DFT results

[DFT-LDA] (001)-oriented CaNiGa₂ surface [Cmcm], 17.2-Å-thick slab: electronic density of states near the Fermi level (within about 0.2 eV) = 0.512 states/eV per atom
[DFT (r2SCAN)] (001)-oriented Nb₂Mo₃Si₁₀ surface [Fmmm], 11.4-Å-thick slab: electronic density of states near the Fermi level (within about 0.2 eV) = 0.367 states/eV per atom
[hybrid DFT (HSE06)] TaCo4Ga3 [I4/mmm], (100) surface, 4.1 Å film: electronic density of states near the Fermi level (within about 0.2 eV) = 0.255 states/eV per atom, electron spin polarization in an energy window around EF = 51.12 %, maximum spin magnetic moment on a single atom = 1.732 μB
[r2SCAN+SOC] (110)-oriented W₂Rh₃Zn surface [P4/mmm], 7.8-Å-thick slab: electronic density of states near the Fermi level (within about 0.2 eV) = 0.790 states/eV per atom